{"formula": "uncharged 180° domain wall in an SnS-type monolayer of Ge2STe (Ge and S above, Ge and Te below)", "case": "initial wall position on a row containing the top metal, 10-cell supercell holding two walls", "xc": "GGA-PBEsol", "remark": "not checked against measurements; the wall may be at a saddle, and functionals differ widely", "DW energy EDW (negative if the striped state is preferred) [meV/Å]": 63.70, "wDW from the steepest inter-row gradient [Å]": 7.1, "ratio of the peak polar displacement between domain walls to that of the monodomain layer": 1.01}
{"formula": "an uncharged 180° domain wall in an SnS-type monolayer of Ge2SSe (Ge and S above, Ge and Se below)", "case": "started on a row with an upper metal, two walls per 6 cells", "xc": "LDA", "remark": "not checked against measurements; the wall may be at a saddle, and functionals differ widely", "DW energy EDW (negative if the striped state is preferred) [meV/Å]": 40.58, "ratio of the peak polar displacement between domain walls to that of the monodomain layer": 0.74}
{"formula": "uncharged 180° domain wall in a CuInP2S6-type monolayer of CuInP2Se6", "case": "at +2% biaxial strain, started between two rows of mobile ions, two walls per 4 cells", "xc": "LDA", "remark": "not checked against measurements; the wall may be at a saddle, and functionals differ widely", "DW energy EDW (negative if the striped state is preferred) [meV/Å]": -2.21, "wDW from the steepest inter-row gradient [Å]": 5.7, "ratio of the peak polar displacement between domain walls to that of the monodomain layer": 1.02}
{"formula": "uncharged 180° domain wall in an SnS-type monolayer of SnGeTe2 (Ge and Te above, Sn and Te below)", "case": "initial wall position on a row containing the top metal, 10-cell supercell holding two walls", "xc": "r2SCAN+rVV10", "remark": "not checked against measurements; the wall may be at a saddle, and functionals differ widely", "DW energy EDW (negative if the striped state is preferred) [meV/Å]": 64.48, "wDW from the steepest inter-row gradient [Å]": 7.7, "ratio of the peak polar displacement between domain walls to that of the monodomain layer": 1.01}
{"formula": "uncharged 180° domain wall in an SnS-type monolayer of PbGeTe2 (Ge and Te above, Pb and Te below)", "case": "initial wall position on a row containing the top metal, 6-cell supercell holding two walls", "xc": "r2SCAN+rVV10", "remark": "not checked against measurements; the wall may be at a saddle, and functionals differ widely", "DW energy EDW (negative if the striped state is preferred) [meV/Å]": 53.20, "ratio of the peak polar displacement between domain walls to that of the monodomain layer": 1.15}